Task: estimate the DD-PBE0 on HSE06 geometries result for the (N_O–C_O) defect complex in monoclinic zirconia (charge +2, spin 1/2, on the O site with 3 Zr at a mean 2.09 Å and the O site with 3 Zr at a mean 2.09 Å, about C1 symmetry, nucleus: Zr with 6 O at 2.04 to 2.29 Å and 1 C at 2.41 Å, 2.41 Å from the atom with the most spin) (remark: hardly checked against measurements for such a metal; the orbital term is left out, and may be large; the isotropic part lacks core polarization).
Answer: axial ⁹¹Zr hyperfine coupling b (A∥ = a + 2b) -5.08 MHz

Q: What does r2SCAN on HSE06 geometries give for the (Si_Hf–N_O) defect complex in ordered Hf₀.₅Zr₀.₅O₂ (#7) (polar orthorhombic phase, Hf and Zr in alternate (001) planes, charge 0, spin 1/2, on the O site with 2 Hf and 1 Zr at a mean 2.11 Å, about C1 symmetry, nucleus: Zr with 6 O at 2.11 to 2.31 Å and 1 N at 2.32 Å, 2.32 Å from the atom with the most spin) (remark: this charge is never the stable one; the isotropic part lacks core polarization; in a test radical the isotropic part was over 25% off the all-electron value)?
A: The axial ⁹¹Zr hyperfine coupling b (A∥ = a + 2b) is 0.51 MHz.